Task: estimate the r2SCAN ΔSCF on HSE06 geometries result for a Si atom (bonded to 1 H at 1.46 Å, 2 O at 1.63 to 1.67 Å and 1 C at 1.91 Å; bonded to the added H; 1.2 Å into the amorphous SiO2 from the interface at the C face (000-1) of 4H-SiC) at interstitial H (charge -1; 1.7 Å into the amorphous SiO2 from the interface at the C face (000-1) of 4H-SiC) in a stack of SiO2 on the (0001) and (000-1) surfaces of 4H-SiC (remark: atoms' shifts narrowly missed their lab check; one small model of the interface; atoms move off their sites; the frozen core made Si's shifts 12% too large in test molecules).
Answer: Si 2p core-level shift relative to the same atom in the defect-free structure -1.53 eV

Q: What does r2SCAN ΔSCF on HSE06 geometries give for a Si atom (bonded to 1 O at 1.61 Å, 1 S at 2.12 Å and 2 Si at 2.29 to 2.30 Å; bonded to the added S; 2.7 Å into the Si from the interface) at a regular Si-Si bond with added S (charge 0; 1.5 Å into the Si from the interface) in a stack of SiO2/Si(001) (model 3) (remark: atoms' shifts narrowly missed their lab check; one small model of the interface; the frozen core made Si's shifts 12% too large in test molecules)?
A: The Si 2p core-level shift relative to the same atom in the defect-free structure is 0.60 eV.

Q: What does HSE06 ΔSCF on r2SCAN geometries give for S_Si-O_i in diamond cubic elemental silicon [Fd-3m] (charge +2, atom: Si with 1 O at 1.60 Å, 2 Si at 2.33 Å and 1 S at 2.37 Å, 1.6 Å from the defect) (remark: such values missed their lab check; one k-point can split like atoms by about 0.3 eV; the frozen core may make Si's shifts 10 to 20% too large)?
A: The ΔE_B(Si 2p) relative to the perfect crystal is 2.32 eV.

Task: estimate the PBEsol ΔSCF on HSE06 geometries result for a Si atom (bonded to 4 O at 1.61 to 1.63 Å; 3.2 Å from the defect's centre; 2.4 Å into the amorphous SiO2 from the interface) at interstitial H (charge -1; at the interface) in a stack of SiO2 on Si0.75Ge0.25(110) strained to Si (remark: atoms' shifts narrowly missed their lab check; one small model of the interface; the frozen core made Si's shifts 12% too large in test molecules).
Answer: Si 2p core-level shift relative to the same atom in the defect-free structure -0.42 eV, Si 2p chemical shift due to initial-state effects, relative to the same atom in the defect-free system -0.41 eV and contribution of final-state screening to the silicon 2p XPS shift compared with the same atom without the defect -0.01 eV

Task: estimate the PBEsol ΔSCF on HSE06 geometries result for a Si atom (bonded to 4 Si at 2.31 to 2.47 Å; 0.0 Å from the defect's centre; 0.5 Å into the Si from the Si/SiO2 interface at the channel's upper face) at a Si dangling bond (backed by three Si) (charge -1; 0.5 Å into the Si from the Si/SiO2 interface at the channel's upper face) in a stack of film of HfO2 on nitrided-SiO2/Si(001) (remark: atoms' shifts narrowly missed their lab check; one small model of the interface; the frozen core made Si's shifts 12% too large in test molecules).
Answer: Si 2p core-level shift relative to the same atom in the defect-free structure -0.50 eV, Si 2p chemical shift due to initial-state effects, relative to the same atom in the defect-free system -0.34 eV and contribution of final-state screening to the silicon 2p XPS shift compared with the same atom without the defect -0.16 eV